Relaxed structures from a DFT study of the reaction O-H* + SiMe(NMe2)3 → O-SiMe(NMe2)2* + HNMe2 (first ligand exchange) on amorphous SiO2 with 4.1 OH per nm²

They can include metastable forms, forms that only their symmetry keeps from distorting, and reference structures, such as a clean host or a free molecule. Many lattices were held, and may come from another functional. Learned potentials proposed many of the starting structures, and made any amorphous part.

A slab (7 C, 33 H, 3 N, 60 O and 30 Si atoms), relaxed in r2SCAN+rVV10 with the first 34 atoms held:
133
Lattice="12.0481 0 0 -0.1842 12.0409 0 0 0 30" pbc="T T F"
H 6.495 8.504 6
H 1.397 2.37 6.221
H 5.891 4.253 6.189
H 11.44 11.547 6.235
O 0.269 11.591 6.618
O 0.771 2.226 6.933
O 8.161 3.645 7.092
H 10.633 4.226 7.212
Si 6.606 3.958 7.436
Si 6.571 8.685 7.449
Si 0.771 0.764 7.654
O 7.192 10.182 7.744
H 2.94 4.14 7.884
Si 9.444 3.98 8.027
O 5.941 2.668 8.148
O 7.549 7.546 8.092
O 5.076 8.57 8.086
O 2.237 0.405 8.21
O 6.488 5.182 8.481
O 9.145 0.083 8.704
O 11.695 0.874 8.784
O 9.067 5.368 8.81
O 3.884 10.753 8.875
O 9.703 2.679 8.951
Si 7.654 6.183 8.968
Si 7.948 10.878 9.001
Si 3.326 0.06 9.346
Si 10.2 1.178 9.301
Si 4.285 9.267 9.312
O 8.806 9.659 9.647
O 2.968 8.441 9.835
O 6.863 11.426 10.101
O 5.329 9.28 10.562
O 2.308 11.819 10.685
Si 2.996 4.275 9.326
O 2.951 5.869 9.485
O 4.473 1.165 9.665
Si 5.363 2.521 9.669
O 4.371 3.747 9.991
O 1.787 3.515 10.105
O 7.323 6.416 10.538
Si 2.83 7.024 10.573
O 6.535 2.65 10.797
O 10.362 1.096 10.904
Si 9.194 9.475 11.218
O 1.377 6.844 11.282
O 10.682 9.994 11.504
Si 1.307 3.292 11.638
O 11.737 3.267 11.597
O 4.124 7.022 11.569
O 8.999 7.961 11.717
Si 7.106 11.493 11.706
O 9.055 3.174 11.809
Si 10.458 2.34 11.949
Si 4.959 8.39 11.904
O 7.962 0.87 11.998
Si 7.608 2.44 12.001
Si 7.659 7.077 11.97
Si 2.012 0.273 12.143
O 8.174 10.362 12.108
O 1.956 1.909 12.229
O 0.344 11.763 12.389
O 1.764 4.594 12.532
O 6.4 7.981 12.495
Si 1.198 6.118 12.726
O 5.868 11.337 12.74
O 3.968 9.251 12.843
Si 11.426 10.556 12.824
O 7.956 6.043 13.171
O 2.771 11.624 13.275
O 10.729 1.786 13.435
O 11.766 6.059 13.394
O 0.223 9.282 13.365
O 7.088 2.751 13.503
O 1.992 7.159 13.708
Si 3.371 10.266 13.95
O 10.385 11.197 13.904
Si 1.178 8.429 14.362
Si 5.94 11.291 14.394
Si 10.265 0.662 14.514
H 0.896 3.759 14.517
H 8.012 10.478 14.595
O 8.671 0.869 14.7
Si 8.291 6.437 14.727
O 9.762 7.146 14.743
Si 7.362 1.837 14.848
Si 11.243 6.533 14.888
O 2.281 9.488 14.878
O 7.115 10.278 14.892
O 4.562 10.668 14.946
O 6.169 0.747 14.973
H 2.457 3.06 14.967
H 7.071 8.31 15.132
H 0.947 2.144 15.194
C 1.399 3.132 15.255
O 7.174 7.379 15.389
O 0.195 7.714 15.441
O 8.415 5.081 15.623
O 10.922 0.851 15.943
H 9.338 4.927 15.913
O 11.132 5.284 15.906
H 1.88 5.61 15.92
H 7.636 3.682 16.027
O 7.36 2.748 16.159
H 11.867 4.67 16.221
H 2.766 1.157 16.256
H 11.836 0.928 16.365
H 1.838 11.594 16.355
N 1.221 3.714 16.587
H 3.129 4.677 16.75
C 2.058 4.914 16.746
C 2.256 0.459 16.923
H 10.529 3.018 17.222
N 1.019 1.042 17.466
H 2.958 0.18 17.721
H 1.803 5.432 17.674
H 0.037 11.195 17.947
Si 1.125 2.713 18.029
C 10.462 3.156 18.303
C 0.415 0.115 18.435
H 3.547 2.773 18.472
H 9.945 4.103 18.505
H 9.836 2.339 18.688
H 11.512 0.511 18.791
N 11.785 3.148 18.913
C 2.647 2.904 19.083
H 0.889 11.971 19.297
H 2.716 3.884 19.56
H 2.68 2.146 19.871
C 11.723 3.201 20.36
H 11.185 4.101 20.687
H 11.192 2.331 20.779
H 0.674 3.229 20.795

A slab (7 C, 33 H, 3 N, 60 O and 30 Si atoms), relaxed in r2SCAN+rVV10 with the first 34 atoms held:
133
Lattice="12.0481 0 0 -0.1842 12.0409 0 0 0 30" pbc="T T F"
H 6.495 8.504 6
H 1.397 2.37 6.221
H 5.891 4.253 6.189
H 11.44 11.547 6.235
O 0.269 11.591 6.618
O 0.771 2.226 6.933
O 8.161 3.645 7.092
H 10.633 4.226 7.212
Si 6.606 3.958 7.436
Si 6.571 8.685 7.449
Si 0.771 0.764 7.654
O 7.192 10.182 7.744
H 2.94 4.14 7.884
Si 9.444 3.98 8.027
O 5.941 2.668 8.148
O 7.549 7.546 8.092
O 5.076 8.57 8.086
O 2.237 0.405 8.21
O 6.488 5.182 8.481
O 9.145 0.083 8.704
O 11.695 0.874 8.784
O 9.067 5.368 8.81
O 3.884 10.753 8.875
O 9.703 2.679 8.951
Si 7.654 6.183 8.968
Si 7.948 10.878 9.001
Si 3.326 0.06 9.346
Si 10.2 1.178 9.301
Si 4.285 9.267 9.312
O 8.806 9.659 9.647
O 2.968 8.441 9.835
O 6.863 11.426 10.101
O 5.329 9.28 10.562
O 2.308 11.819 10.685
Si 3.016 4.287 9.324
O 2.995 5.883 9.464
O 4.47 1.165 9.66
Si 5.365 2.516 9.669
O 4.386 3.751 9.991
O 1.808 3.551 10.122
O 7.322 6.414 10.538
Si 2.841 7.019 10.569
O 6.527 2.616 10.807
O 10.354 1.099 10.902
Si 9.188 9.477 11.222
O 1.388 6.796 11.264
O 11.733 3.289 11.539
O 10.666 10.006 11.538
Si 1.303 3.301 11.642
O 4.126 7.025 11.574
O 8.998 7.961 11.712
Si 7.101 11.498 11.705
O 9.037 3.192 11.753
Si 10.448 2.38 11.899
Si 4.958 8.395 11.908
O 7.972 0.863 12.043
Si 7.611 2.437 12.004
Si 7.657 7.078 11.969
Si 2.004 0.269 12.144
O 8.16 10.357 12.108
O 1.937 1.905 12.217
O 0.334 11.765 12.396
O 6.402 7.986 12.492
O 1.735 4.572 12.588
Si 1.186 6.108 12.726
O 5.846 11.348 12.717
O 3.972 9.254 12.852
Si 11.405 10.578 12.858
O 7.957 6.051 13.174
O 2.76 11.617 13.274
O 10.71 1.856 13.392
O 11.742 6.073 13.365
O 0.172 9.305 13.44
O 7.132 2.774 13.512
O 1.973 7.173 13.685
O 10.359 11.261 13.921
Si 3.364 10.266 13.96
Si 1.164 8.421 14.381
Si 5.94 11.297 14.369
Si 10.309 0.749 14.497
H 8.014 10.452 14.509
H 0.861 2.645 14.622
Si 8.28 6.462 14.73
O 9.761 7.155 14.753
O 7.123 10.281 14.838
O 6.227 0.746 14.948
O 8.755 0.998 14.853
Si 7.372 1.884 14.877
Si 11.23 6.494 14.877
O 2.276 9.479 14.882
O 4.565 10.688 14.938
H 7.056 8.347 15.087
H 1.791 4.048 15.182
O 7.165 7.424 15.366
O 0.197 7.663 15.449
C 1.415 3.06 15.465
O 8.372 5.117 15.643
H 2.286 2.422 15.667
O 11.259 0.961 15.759
O 11.093 5.221 15.847
H 9.302 4.94 15.903
H 7.533 3.742 16.05
H 11.671 4.395 16.104
O 7.245 2.809 16.17
N 0.524 3.188 16.631
H 11.034 9.553 16.593
H 9.083 10.88 16.831
H 8.644 9.153 16.928
H 1.859 0.305 17.009
Si 11.848 1.645 17.135
H 1.508 4.878 17.428
C 9.226 9.959 17.403
N 10.646 9.66 17.525
C 1.063 0.443 17.748
C 1.243 3.859 17.732
H 10.373 4.03 17.847
H 10.315 7.558 17.834
H 0.403 11.508 17.896
H 2.169 3.33 17.994
H 8.886 3.099 18.119
N 10.685 1.999 18.316
H -0.117 8.174 18.257
C 10.868 8.418 18.253
C 9.928 3.232 18.441
H 8.805 10.126 18.4
H 0.608 3.915 18.617
H 1.519 0.754 18.691
H 9.081 0.751 18.897
H 10.494 12.037 18.986
C 10.137 0.932 19.141
H 10.541 8.548 19.29
H 9.917 3.564 19.488
H 10.193 1.197 20.206

A slab (7 C, 33 H, 3 N, 60 O and 30 Si atoms), relaxed in r2SCAN+rVV10 with the first 34 atoms held:
133
Lattice="12.0481 0 0 -0.1842 12.0409 0 0 0 30" pbc="T T F"
H 6.495 8.504 6
H 1.397 2.37 6.221
H 5.891 4.253 6.189
H 11.44 11.547 6.235
O 0.269 11.591 6.618
O 0.771 2.226 6.933
O 8.161 3.645 7.092
H 10.633 4.226 7.212
Si 6.606 3.958 7.436
Si 6.571 8.685 7.449
Si 0.771 0.764 7.654
O 7.192 10.182 7.744
H 2.94 4.14 7.884
Si 9.444 3.98 8.027
O 5.941 2.668 8.148
O 7.549 7.546 8.092
O 5.076 8.57 8.086
O 2.237 0.405 8.21
O 6.488 5.182 8.481
O 9.145 0.083 8.704
O 11.695 0.874 8.784
O 9.067 5.368 8.81
O 3.884 10.753 8.875
O 9.703 2.679 8.951
Si 7.654 6.183 8.968
Si 7.948 10.878 9.001
Si 3.326 0.06 9.346
Si 10.2 1.178 9.301
Si 4.285 9.267 9.312
O 8.806 9.659 9.647
O 2.968 8.441 9.835
O 6.863 11.426 10.101
O 5.329 9.28 10.562
O 2.308 11.819 10.685
Si 3.014 4.292 9.326
O 3.016 5.889 9.446
O 4.472 1.164 9.662
Si 5.366 2.517 9.668
O 4.381 3.746 9.991
O 1.804 3.583 10.144
O 7.322 6.416 10.536
Si 2.852 7.015 10.56
O 6.533 2.637 10.8
O 10.354 1.096 10.904
O 1.4 6.779 11.248
Si 9.191 9.48 11.222
O 10.667 10.021 11.527
O 11.73 3.27 11.551
O 4.134 7.021 11.57
Si 1.296 3.307 11.659
O 9.005 7.961 11.708
Si 7.102 11.495 11.708
O 9.046 3.181 11.79
Si 10.454 2.357 11.928
Si 4.966 8.391 11.906
O 7.966 0.868 12.011
Si 7.608 2.438 12.002
Si 7.664 7.079 11.964
Si 2.012 0.278 12.139
O 8.161 10.356 12.11
O 1.956 1.915 12.22
O 0.342 11.781 12.393
O 6.41 7.988 12.49
O 1.697 4.575 12.625
Si 1.17 6.124 12.719
O 5.862 11.35 12.741
Si 11.415 10.587 12.844
O 3.982 9.243 12.857
O 7.948 6.043 13.165
O 2.782 11.611 13.25
O 11.713 6.151 13.32
O 10.735 1.831 13.422
O 0.203 9.313 13.391
O 7.099 2.758 13.507
O 1.968 7.187 13.674
O 10.394 11.248 13.933
Si 3.373 10.264 13.951
Si 1.164 8.44 14.364
Si 5.939 11.303 14.394
Si 10.289 0.725 14.519
H 8.016 10.498 14.618
O 8.697 0.898 14.734
Si 8.269 6.456 14.72
O 9.728 7.19 14.721
H 3.053 4.756 14.788
Si 11.207 6.56 14.837
Si 7.376 1.853 14.858
O 2.278 9.491 14.878
O 7.113 10.289 14.891
O 4.559 10.686 14.947
O 6.186 0.759 14.977
H 2.205 2.202 15.012
H 7.043 8.319 15.132
H 1.589 0.545 15.158
O 7.133 7.383 15.373
O 0.181 7.705 15.434
O 8.41 5.108 15.625
C 2.131 1.342 15.68
H 4.672 3.213 15.787
H 9.353 4.93 15.837
C 2.782 5.103 15.795
O 11.107 5.251 15.768
H 1.732 5.396 15.783
O 11.008 0.942 15.927
H 3.146 0.971 15.884
H 7.645 3.707 16.027
H 3.38 6.002 16.003
H 11.864 1.394 16.15
O 7.369 2.772 16.163
H 11.778 4.84 16.438
C 4.401 3.618 16.771
N 3.02 4.079 16.79
N 1.397 1.695 16.902
H 5.092 4.441 16.993
H 0.611 11.744 17.234
H 4.573 2.83 17.507
H 11.031 2.676 17.711
Si 1.845 3.218 17.665
C 1.283 0.518 17.777
N 0.406 4.247 17.756
H 2.265 0.161 18.119
H 1.547 5.99 18.135
H 10.398 4.248 18.216
C 11.257 3.572 18.289
H 11.843 6.182 18.336
C 0.639 5.503 18.495
H 0.669 0.747 18.65
H 11.375 3.3 19.347
H 3.231 2.109 19.417
C 2.446 2.87 19.395
H 0.738 5.327 19.574
H 2.859 3.782 19.835
H 1.643 2.517 20.049

A slab (7 C, 33 H, 3 N, 60 O and 30 Si atoms), relaxed in r2SCAN+rVV10 with the first 34 atoms held:
133
Lattice="12.0481 0 0 -0.1842 12.0409 0 0 0 30" pbc="T T F"
H 6.495 8.504 6
H 1.397 2.37 6.221
H 5.891 4.253 6.189
H 11.44 11.547 6.235
O 0.269 11.591 6.618
O 0.771 2.226 6.933
O 8.161 3.645 7.092
H 10.633 4.226 7.212
Si 6.606 3.958 7.436
Si 6.571 8.685 7.449
Si 0.771 0.764 7.654
O 7.192 10.182 7.744
H 2.94 4.14 7.884
Si 9.444 3.98 8.027
O 5.941 2.668 8.148
O 7.549 7.546 8.092
O 5.076 8.57 8.086
O 2.237 0.405 8.21
O 6.488 5.182 8.481
O 9.145 0.083 8.704
O 11.695 0.874 8.784
O 9.067 5.368 8.81
O 3.884 10.753 8.875
O 9.703 2.679 8.951
Si 7.654 6.183 8.968
Si 7.948 10.878 9.001
Si 3.326 0.06 9.346
Si 10.2 1.178 9.301
Si 4.285 9.267 9.312
O 8.806 9.659 9.647
O 2.968 8.441 9.835
O 6.863 11.426 10.101
O 5.329 9.28 10.562
O 2.308 11.819 10.685
Si 3.006 4.282 9.326
O 2.982 5.877 9.465
O 4.472 1.165 9.663
Si 5.364 2.519 9.668
O 4.378 3.749 9.99
O 1.8 3.54 10.122
O 7.32 6.414 10.537
Si 2.839 7.019 10.565
O 6.533 2.643 10.798
O 10.354 1.092 10.904
Si 9.191 9.477 11.221
O 1.385 6.814 11.259
O 10.674 10.001 11.526
Si 1.296 3.295 11.645
O 11.729 3.266 11.555
O 4.127 7.021 11.569
O 8.999 7.96 11.71
Si 7.103 11.494 11.707
O 9.048 3.178 11.794
Si 10.454 2.349 11.932
Si 4.961 8.39 11.904
O 7.963 0.869 12.005
Si 7.607 2.439 12
Si 7.659 7.078 11.965
Si 2.009 0.272 12.143
O 8.166 10.359 12.109
O 1.948 1.909 12.23
O 0.342 11.763 12.388
O 6.403 7.984 12.491
O 1.714 4.583 12.572
Si 1.175 6.121 12.715
O 5.863 11.347 12.74
O 3.975 9.249 12.849
Si 11.419 10.568 12.843
O 7.95 6.046 13.169
O 11.728 6.116 13.342
O 2.77 11.614 13.268
O 10.738 1.816 13.423
O 0.206 9.295 13.4
O 7.096 2.756 13.505
O 1.977 7.169 13.684
O 10.393 11.229 13.926
Si 3.37 10.262 13.953
Si 1.172 8.424 14.371
Si 5.938 11.301 14.393
Si 10.286 0.705 14.514
H 2.982 3.397 14.607
H 8.015 10.5 14.613
O 8.69 0.883 14.713
Si 8.278 6.455 14.723
O 9.747 7.169 14.731
Si 7.378 1.846 14.85
Si 11.225 6.536 14.856
O 2.284 9.478 14.882
O 7.114 10.289 14.89
O 4.56 10.681 14.946
O 6.182 0.758 14.975
H 2.798 5.089 15.08
H 7.059 8.328 15.128
H 1.414 3.977 15.183
C 2.494 4.065 15.332
O 7.153 7.394 15.376
O 0.196 7.686 15.446
H 2.443 1.404 15.468
O 8.402 5.106 15.629
H 9.341 4.921 15.85
O 11.109 5.234 15.796
O 10.975 0.915 15.932
H 1.479 11.906 15.88
H 7.644 3.7 16.02
H 11.865 1.263 16.235
O 7.385 2.761 16.158
H 4.737 2.858 16.228
C 2.153 0.754 16.295
H 11.76 4.779 16.439
H 4.779 4.595 16.574
N 2.862 3.734 16.694
H 3.066 0.419 16.808
C 4.305 3.646 16.858
N 1.21 1.441 17.193
H 10.84 2.632 17.728
Si 1.745 3.028 17.754
N 0.328 4.088 17.806
H 0.071 11.7 17.79
H 4.575 3.434 17.893
H 1.567 5.763 18.145
C 0.77 0.51 18.245
H 10.315 4.254 18.199
C 11.116 3.515 18.306
H 11.877 6.077 18.303
C 0.622 5.351 18.507
H 1.616 0.131 18.834
H 0.066 0.997 18.922
H 11.176 3.25 19.372
H 3.248 2.086 19.493
C 2.487 2.871 19.455
H 0.687 5.212 19.595
H 2.956 3.805 19.773
H 1.722 2.616 20.196

A slab (7 C, 33 H, 3 N, 60 O and 30 Si atoms), relaxed in r2SCAN+rVV10 with the first 34 atoms held:
133
Lattice="12.0481 0 0 -0.1842 12.0409 0 0 0 30" pbc="T T F"
H 6.495 8.504 6
H 1.397 2.37 6.221
H 5.891 4.253 6.189
H 11.44 11.547 6.235
O 0.269 11.591 6.618
O 0.771 2.226 6.933
O 8.161 3.645 7.092
H 10.633 4.226 7.212
Si 6.606 3.958 7.436
Si 6.571 8.685 7.449
Si 0.771 0.764 7.654
O 7.192 10.182 7.744
H 2.94 4.14 7.884
Si 9.444 3.98 8.027
O 5.941 2.668 8.148
O 7.549 7.546 8.092
O 5.076 8.57 8.086
O 2.237 0.405 8.21
O 6.488 5.182 8.481
O 9.145 0.083 8.704
O 11.695 0.874 8.784
O 9.067 5.368 8.81
O 3.884 10.753 8.875
O 9.703 2.679 8.951
Si 7.654 6.183 8.968
Si 7.948 10.878 9.001
Si 3.326 0.06 9.346
Si 10.2 1.178 9.301
Si 4.285 9.267 9.312
O 8.806 9.659 9.647
O 2.968 8.441 9.835
O 6.863 11.426 10.101
O 5.329 9.28 10.562
O 2.308 11.819 10.685
Si 3.014 4.293 9.329
O 3.007 5.89 9.46
O 4.473 1.164 9.661
Si 5.367 2.517 9.672
O 4.383 3.749 9.99
O 1.804 3.585 10.147
O 7.315 6.418 10.536
Si 2.849 7.02 10.571
O 6.526 2.632 10.818
O 10.353 1.09 10.901
Si 9.195 9.469 11.215
O 1.402 6.796 11.272
O 10.687 9.981 11.492
O 11.727 3.273 11.551
O 4.13 7.029 11.581
Si 1.295 3.307 11.663
O 8.995 7.956 11.712
Si 7.109 11.491 11.705
O 9.048 3.18 11.78
Si 10.454 2.355 11.918
Si 4.956 8.404 11.912
O 7.973 0.862 12.018
Si 7.614 2.432 12.011
Si 7.647 7.083 11.964
Si 2.01 0.282 12.141
O 8.181 10.361 12.107
O 1.949 1.915 12.216
O 0.334 11.779 12.356
O 6.402 8.002 12.491
O 1.688 4.576 12.631
Si 1.173 6.123 12.734
O 5.868 11.338 12.734
O 3.965 9.264 12.85
Si 11.446 10.555 12.796
O 7.92 6.051 13.172
O 11.707 6.151 13.331
O 0.265 9.299 13.329
O 2.759 11.626 13.275
O 10.73 1.81 13.405
O 7.151 2.739 13.534
O 1.971 7.158 13.716
O 10.401 11.186 13.886
Si 3.368 10.28 13.962
H 4.13 2.58 14.208
H 5.476 4.678 14.22
H 3.913 5.479 14.441
Si 1.183 8.444 14.362
Si 5.952 11.287 14.387
Si 10.323 0.665 14.463
H 8.013 10.434 14.512
Si 8.224 6.481 14.725
O 9.696 7.194 14.728
O 8.749 0.842 14.764
H 2.596 3.269 14.759
Si 11.185 6.611 14.821
Si 7.433 1.818 14.872
O 2.287 9.491 14.891
O 7.128 10.259 14.859
O 4.569 10.687 14.944
O 6.239 0.732 14.977
C 4.754 5.016 14.98
C 3.58 2.905 15.104
H 7.049 8.39 15.123
O 7.116 7.449 15.359
O 0.142 7.762 15.409
O 8.314 5.141 15.643
H 5.228 5.801 15.574
H 3.419 2.027 15.733
O 11.254 0.937 15.758
N 4.329 3.914 15.823
O 11.084 5.322 15.815
H 9.219 4.944 15.941
H 7.572 3.679 16.061
H 11.881 4.858 16.091
H 2.258 5.436 16.076
O 7.51 2.71 16.19
H 11.144 0.396 16.542
H 2.502 6.926 17.003
C 2.197 5.867 17.081
H 1.143 5.881 17.407
H 4.606 0.651 17.466
Si 4.271 4.029 17.542
H 6.293 5.468 17.607
H 2.209 1.324 17.709
H 5.861 1.778 17.991
N 3.003 5.111 18.001
C 4.86 1.411 18.223
N 3.901 2.498 18.234
C 5.889 4.657 18.221
H 6.651 3.878 18.283
C 2.552 2.041 18.477
H 1.862 2.888 18.484
H 4.892 0.905 19.199
H 5.739 5.059 19.228
H 2.482 1.53 19.449
C 2.842 5.531 19.377
H 3.155 6.575 19.537
H 1.791 5.451 19.694
H 3.433 4.894 20.04

A slab (7 C, 33 H, 3 N, 60 O and 30 Si atoms), relaxed in r2SCAN+rVV10 with the first 34 atoms held:
133
Lattice="12.0481 0 0 -0.1842 12.0409 0 0 0 30" pbc="T T F"
H 6.495 8.504 6
H 1.397 2.37 6.221
H 5.891 4.253 6.189
H 11.44 11.547 6.236
O 0.269 11.59 6.618
O 0.771 2.226 6.933
O 8.161 3.645 7.092
H 10.634 4.226 7.212
Si 6.606 3.958 7.436
Si 6.571 8.685 7.449
Si 0.771 0.764 7.654
O 7.192 10.182 7.744
H 2.94 4.14 7.884
Si 9.444 3.98 8.027
O 5.941 2.668 8.148
O 7.549 7.546 8.092
O 5.076 8.57 8.086
O 2.237 0.405 8.21
O 6.488 5.182 8.481
O 9.145 0.083 8.704
O 11.695 0.874 8.784
O 9.067 5.368 8.81
O 3.884 10.753 8.875
O 9.703 2.679 8.951
Si 7.654 6.183 8.968
Si 7.948 10.878 9
Si 3.326 0.06 9.346
Si 10.2 1.178 9.301
Si 4.285 9.267 9.312
O 8.806 9.659 9.647
O 2.968 8.441 9.835
O 6.863 11.426 10.101
O 5.329 9.28 10.562
O 2.308 11.819 10.685
Si 3.019 4.298 9.329
O 3.039 5.895 9.454
O 4.476 1.159 9.661
Si 5.369 2.512 9.672
O 4.38 3.738 9.996
O 1.796 3.62 10.154
O 7.317 6.42 10.536
Si 2.857 7.019 10.568
O 6.536 2.619 10.81
O 10.358 1.096 10.904
Si 9.2 9.466 11.21
O 1.406 6.781 11.257
O 10.694 9.988 11.457
O 11.732 3.275 11.577
O 4.131 7.033 11.587
Si 1.3 3.325 11.67
O 9.006 7.953 11.712
Si 7.114 11.487 11.705
O 9.051 3.174 11.792
Si 10.459 2.349 11.937
Si 4.964 8.404 11.913
O 7.977 0.855 12.037
Si 7.616 2.428 12.012
Si 7.659 7.079 11.966
Si 2.008 0.293 12.135
O 8.175 10.347 12.1
O 1.968 1.928 12.197
O 0.328 11.805 12.367
O 6.409 7.992 12.498
O 1.697 4.587 12.65
Si 1.172 6.139 12.733
O 5.872 11.334 12.734
Si 11.42 10.58 12.773
O 3.979 9.272 12.851
O 7.945 6.036 13.161
O 11.713 6.177 13.335
O 0.248 9.335 13.32
O 2.765 11.643 13.269
O 10.73 1.808 13.429
O 7.124 2.752 13.521
O 1.969 7.198 13.692
O 10.313 11.194 13.801
Si 3.375 10.294 13.951
Si 1.172 8.481 14.34
Si 5.961 11.282 14.386
Si 10.307 0.641 14.477
H 8.008 10.372 14.489
Si 8.28 6.421 14.719
O 9.715 7.198 14.725
O 8.759 0.953 14.824
H 0.792 2.836 14.793
Si 11.214 6.618 14.847
Si 7.397 1.856 14.877
H 2.557 2.864 14.883
O 2.285 9.516 14.876
O 7.126 10.252 14.867
O 4.569 10.7 14.944
O 6.237 0.732 14.973
H 1.674 1.371 15.215
H 7.004 8.23 15.165
C 1.657 2.456 15.347
H 2.372 5.045 15.443
O 7.125 7.299 15.408
O 0.157 7.803 15.41
O 8.477 5.056 15.589
O 11.243 0.576 15.77
O 11.198 5.353 15.844
H 9.41 4.929 15.858
H 7.634 3.7 16.053
O 7.312 2.78 16.179
H 3.929 1.672 16.291
H 11.496 1.309 16.378
H 0 5.044 16.38
C 2.338 5.354 16.489
H 2.142 6.429 16.521
H 3.324 5.171 16.938
Si 1.482 2.875 17.142
N 1.262 4.64 17.205
C 4.034 1.73 17.374
H 10.772 3.819 17.55
H 4.933 2.32 17.59
H 4.204 0.708 17.744
H 9.978 2.26 17.807
N 0.041 2.193 17.851
N 2.848 2.311 17.989
C 10.829 2.885 18.106
H 11.34 0.305 18.411
H 1.058 0.431 18.405
H 0.744 6.269 18.436
C 1.096 5.237 18.538
C 0.136 0.964 18.64
H 0.361 4.681 19.122
H 2.043 5.253 19.093
H 10.706 3.111 19.176
C 2.944 2.377 19.434
H 0.12 1.178 19.718
H 3.779 3.015 19.754
H 3.107 1.378 19.866
H 2.025 2.78 19.868

A slab (12 H, 60 O and 29 Si atoms), relaxed in r2SCAN+rVV10 with the first 34 atoms held:
101
Lattice="12.0481 0 0 -0.1842 12.0409 0 0 0 30" pbc="T T F"
H 6.495 8.504 6
H 1.397 2.37 6.221
H 5.891 4.253 6.189
H 11.44 11.547 6.236
O 0.269 11.59 6.618
O 0.771 2.226 6.933
O 8.161 3.645 7.092
H 10.634 4.226 7.212
Si 6.606 3.958 7.436
Si 6.571 8.685 7.449
Si 0.771 0.764 7.654
O 7.192 10.182 7.744
H 2.94 4.14 7.884
Si 9.444 3.98 8.027
O 5.941 2.668 8.148
O 7.549 7.546 8.092
O 5.076 8.57 8.086
O 2.237 0.405 8.21
O 6.488 5.182 8.481
O 9.145 0.083 8.704
O 11.695 0.874 8.784
O 9.067 5.368 8.81
O 3.884 10.753 8.875
O 9.703 2.679 8.951
Si 7.654 6.183 8.968
Si 7.948 10.878 9
Si 3.326 0.06 9.346
Si 10.2 1.178 9.301
Si 4.285 9.267 9.312
O 8.806 9.659 9.647
O 2.968 8.441 9.835
O 6.863 11.426 10.101
O 5.329 9.28 10.562
O 2.308 11.819 10.685
Si 3.018 4.295 9.329
O 3.014 5.892 9.455
O 4.472 1.164 9.661
Si 5.367 2.515 9.671
O 4.386 3.748 9.991
O 1.809 3.594 10.155
O 7.321 6.42 10.536
Si 2.854 7.018 10.569
O 6.532 2.624 10.809
O 10.354 1.094 10.903
Si 9.197 9.473 11.215
O 1.409 6.784 11.273
O 10.683 9.998 11.497
O 11.731 3.28 11.55
O 4.136 7.025 11.576
Si 1.3 3.31 11.669
O 9.004 7.959 11.714
Si 7.107 11.491 11.705
O 9.045 3.181 11.776
Si 10.455 2.364 11.914
Si 4.961 8.4 11.911
O 7.968 0.861 12.034
Si 7.611 2.434 12.01
Si 7.657 7.083 11.966
Si 2.014 0.281 12.143
O 8.179 10.36 12.106
O 1.951 1.915 12.219
O 0.338 11.781 12.377
O 6.408 7.998 12.492
O 1.695 4.571 12.649
Si 1.182 6.121 12.741
O 5.863 11.323 12.724
O 3.963 9.254 12.847
Si 11.427 10.573 12.811
O 7.943 6.048 13.168
O 11.716 6.14 13.345
O 2.771 11.625 13.269
O 10.732 1.831 13.406
O 0.225 9.307 13.36
O 7.131 2.76 13.52
O 1.969 7.172 13.713
O 10.366 11.22 13.88
Si 3.373 10.276 13.957
Si 1.174 8.453 14.365
Si 5.954 11.279 14.378
Si 10.302 0.699 14.469
H 8.013 10.406 14.461
Si 8.239 6.454 14.729
O 8.744 0.932 14.803
Si 11.198 6.604 14.834
O 9.705 7.182 14.756
O 6.223 0.731 14.948
Si 7.383 1.852 14.874
O 2.278 9.503 14.882
O 7.142 10.268 14.854
O 4.577 10.67 14.938
H 7.026 8.329 15.131
O 7.11 7.391 15.368
O 0.156 7.752 15.424
O 8.355 5.1 15.625
O 11.252 0.945 15.758
O 11.111 5.315 15.833
H 11.856 4.719 15.942
H 9.263 4.921 15.923
H 7.549 3.7 16.067
O 7.318 2.756 16.184
H 11.089 0.431 16.552
